r2SCAN+rVV10 gives interstitial C at the coincidence interface of B20 CoSi(001) with two sheets of graphene (one solute atom per 0.77 nm², matched at 4:15 surface cells, rotated by 15°, graphene strained by 0.8% and -3%) (remark: not checked against measurements; an idealized interface, with no sites tried inside the graphene; may not be fully relaxed; the host has moments that may be an artifact; the interface was relaxed in a higher electronic state) a free-surface segregation energy from an interstitial site in bulk CoSi (negative if bound) (solute on the graphene fracture surface) of 2.10 eV.
r2SCAN gives interstitial fluorine at the coincidence boundary between B20-type CoSi(001) and the Ti-terminated TiN(111) surface (one solute atom per 1.15 nm², matched at 6:15 surface cells, rotated by 0°, TiN strained by 1.5% and -2.4%) (remark: not checked against measurements; an idealized interface, with no sites tried inside the TiN; may not be fully relaxed; the host has moments that may be an artifact; the interface was relaxed in a higher electronic state; the conductor would break within itself first) an E_seg^FS, interstitial solute from bulk CoSi to the TiN fracture surface (negative = bound) of -8.06 eV.
r2SCAN gives interstitial O at the coincidence interface of B20 CoSi(001) with bcc Ta(110) (one solute atom per 1.15 nm², matched at 6:15 surface cells, rotated by 1°, Ta strained by 2.7% and -3.2%) (remark: not checked against measurements; an idealized interface, with no sites tried inside the Ta; may not be fully relaxed; the host has moments that may be an artifact; the interface was relaxed in a higher electronic state; the conductor would break within itself first) a free-surface segregation energy from an interstitial site in bulk CoSi (negative if bound) (solute on the Ta fracture surface) of -6.39 eV.
r2SCAN gives interstitial C at the coincidence interface of B20 CoSi(001) with Ru(0001) (one solute atom per 0.96 nm², matched at 5:15 surface cells, rotated by 11.6°, Ru strained by 2.5% and -1.4%) (remark: not checked against measurements; an idealized interface, with no sites tried inside the Ru; the host has moments that may be an artifact; the interface was relaxed in a higher electronic state; the conductor would break within itself first) a free-surface segregation energy from an interstitial site in bulk CoSi (negative if bound) (solute on the Ru fracture surface) of -4.51 eV.